Calculated properties

r2SCAN meta-GGA predicts that orthorhombic Cu1 O5 Ti1 Zr1 (No. 19) (T = 600 K) has a phonon thermal conductivity (κph) of 2.4 W m-1 K-1, an isotope-pure lattice thermal conductivity (LTC) of 2.4 W m-1 K-1, a lattice thermal conductivity of a polycrystal with 100 nm grains of 2.1 W m-1 K-1, a phononic thermal diffusivity of 0.68 mm²/s, an isochoric heat capacity per unit volume of 3.46 MJ/(m³ K) and a Cv-weighted anharmonic phonon linewidth as % of frequency of 6.8. r2SCAN meta-GGA predicts that rhombohedral Bi2 Mg1 O6 Ti1 (No. 146) (T = 300 K) has a phonon thermal conductivity along the a axis of 2.6 W m-1 K-1, a κL,b of 2.6 W m-1 K-1 and a c-axis lattice thermal conductivity of 2.4 W m-1 K-1.